Calculated properties

According to r2SCAN+D3(BJ)-ATM, V2Ti3N4(001) [C2/m] (6.2 Å thick layer) has an E_surf of 2.8 J/m^2. At the DFT-HSE06 level, a (110) thin film of Zn2AuZr (ca. 9 Å thick, outermost zinc exchanged for gallium) shows a calculated E_gap of 0.0 eV.